Simulation summary

| compound | system | theory | remark | atom-projected weight of W at the conduction band edge E_C [%] | energy of the minority-spin conduction band edge relative to the majority-spin edge [eV] |
|---|---|---|---|---|---|
| InGaZnO4 (space group R3m) with 6.25% W substitution on the Zn sublattice (7.7×10²⁰ cm⁻³) | crystal with Ga and Zn in separate layers, periodic array of neutral dopants, at the undoped r2SCAN lattice, site symmetry 3m, no spin-orbit coupling | r2SCAN | not checked against measurements | 0.5 | 0.021 |